According to an independent-particle absorption spectrum (r2SCAN, shifted to HSE06's gap), LiCuO [I4/mmm] (remark: by direct transitions alone, 0.67 eV above the indirect gap) has a photon energy at which absorption reaches 1 per μm of 3.01 eV. According to r2SCAN+rVV10 with independent particles and HSE06's gap, where absorption reaches 1 per μm, ScGa2Cl4F [P4/mmm] has a photon energy at which absorption reaches 1 per μm of 3.50 eV. At the r2SCAN with independent particles and r2SCAN's gap, where absorption reaches 1 per μm level, Rb2AlBiH2 [Imm2] (gap: own, wavelength: 589, thickness: 500) (remark: by direct transitions alone, 0.15 eV above the indirect gap) shows a photon energy at which absorption reaches 1 per μm of 1.76 eV. At the r2SCAN+rVV10 with independent particles and HSE06's gap, where absorption reaches 1 per μm level, AgI3 [C2] (remark: by direct transitions alone, 0.06 eV above the indirect gap) shows a photon energy at which absorption reaches 1 per μm of 1.52 eV. At the r2SCAN+rVV10 with independent particles and G0W0's gap, where absorption reaches 1 per μm level, CsGeBr2Cl [Cmcm] (gap: G0W0, wavelength: 589, thickness: 500) (remark: by direct transitions alone, 0.21 eV above the indirect gap) shows a photon energy at which absorption reaches 1 per μm of 4.14 eV. At the r2SCAN with independent particles and HSE06's gap, where absorption reaches 1 per μm level, Nb2O5 [I41/amd] (remark: by direct transitions alone, 0.85 eV above the indirect gap) shows a photon energy at which absorption reaches 1 per μm of 3.85 eV. According to r2SCAN with independent particles and r2SCAN's gap, where absorption reaches 1 per μm, Mg2FeH6 [Fm-3m] has a photon energy at which absorption reaches 1 per μm of 3.47 eV. At the r2SCAN with independent particles and r2SCAN's gap, where absorption reaches 1 per μm level, Cs2NiP2 [Cmcm] (remark: by direct transitions alone, 0.43 eV above the indirect gap) shows a photon energy at which absorption reaches 1 per μm of 1.15 eV. According to an independent-particle absorption spectrum (r2SCAN, shifted to HSE06's gap), skutterudite Rh2Ge3S3 (remark: by direct transitions alone, 0.29 eV above the indirect gap) has a photon energy at which absorption reaches 1 per μm of 1.43 eV. At the r2SCAN+rVV10 with independent particles and r2SCAN+rVV10's gap, where absorption reaches 1 per μm level, Na2LiInP2 [Ibam] (remark: by direct transitions alone, 0.39 eV above the indirect gap) shows a photon energy at which absorption reaches 1 per μm of 1.74 eV. At the r2SCAN with independent particles and HSE06's gap, where absorption reaches 1 per μm level, Sn2Nb2O7 [I41] shows a photon energy at which absorption reaches 1 per μm of 1.93 eV. According to r2SCAN+rVV10 with independent particles and r2SCAN+rVV10's gap, where absorption reaches 1 per μm, BiSI [Pmmn] (remark: by direct transitions alone, 0.11 eV above the indirect gap) has a photon energy at which absorption reaches 1 per μm of 1.71 eV. At the r2SCAN with independent particles and r2SCAN's gap, where absorption reaches 1 per μm level, SrGaGeH [P3m1] (remark: by direct transitions alone, 0.18 eV above the indirect gap) shows a photon energy at which absorption reaches 1 per μm of 1.04 eV. At the r2SCAN+rVV10 with independent particles and r2SCAN+rVV10's gap, where absorption reaches 1 per μm level, InGaAl2Sb4 [R3m] shows a photon energy at which absorption reaches 1 per μm of 1.08 eV. At the r2SCAN+rVV10 with independent particles and r2SCAN+rVV10's gap, where absorption reaches 1 per μm level, CdInAsS [R3m] shows a photon energy at which absorption reaches 1 per μm of 0.69 eV. According to an independent-particle absorption spectrum (r2SCAN+D4, shifted to HSE06's gap), NbNBr2 [P21/m] has a photon energy at which absorption reaches 1 per μm of 2.61 eV, an electronic permittivity by independent particles of 5.17, a spread of the onset of absorption between polarisations of 0.55 eV and a calculated height of the onset of absorption above the band gap of 0.34 eV. According to r2SCAN+rVV10 with independent particles and HSE06's gap, where absorption reaches 1 per μm, KCuZnS2 [I-4m2] (remark: by direct transitions alone, 0.09 eV above the indirect gap) has a photon energy at which absorption reaches 1 per μm of 2.66 eV. At the r2SCAN+rVV10 with independent particles and r2SCAN+rVV10's gap, where absorption reaches 1 per μm level, RbGeI3 [R3c] shows a photon energy at which absorption reaches 1 per μm of 1.15 eV. According to r2SCAN+rVV10 with independent particles and r2SCAN+rVV10's gap, where absorption reaches 1 per μm, KSnSb [P63mc] (remark: by direct transitions alone, 0.69 eV above the indirect gap) has a photon energy at which absorption reaches 1 per μm of 1.27 eV. At the r2SCAN+rVV10 with independent particles and HSE06's gap, where absorption reaches 1 per μm level, NbOBrCl [C2] (remark: by direct transitions alone, 0.27 eV above the indirect gap) shows a photon energy at which absorption reaches 1 per μm of 2.07 eV. According to r2SCAN with independent particles and HSE06's gap, where absorption reaches 1 per μm, GaSbO4 [P21212] (gap: HSE06, wavelength: 532, thickness: 500) has a photon energy at which absorption reaches 1 per μm of 3.47 eV. According to r2SCAN+D4 with independent particles and r2SCAN+D4's gap, where absorption reaches 1 per μm, 1T-Lu2CCl2 (remark: by direct transitions alone, 0.16 eV above the indirect gap) has a photon energy at which absorption reaches 1 per μm of 1.32 eV. According to an independent-particle absorption spectrum (r2SCAN, shifted to HSE06's gap), SbOBr [P21/m] (remark: by direct transitions alone, 0.16 eV above the indirect gap) has a photon energy at which absorption reaches 1 per μm of 2.89 eV. At the r2SCAN+rVV10 with independent particles and HSE06's gap, where absorption reaches 1 per μm level, CaInBr3 [Cmcm] (remark: by direct transitions alone, 0.31 eV above the indirect gap) shows a photon energy at which absorption reaches 1 per μm of 4.06 eV.